Task: estimate the DFT (LDA) result for Co2AlGa2 in P-3m1, no. 164.
Answer: volume 12.8 Å³ per atom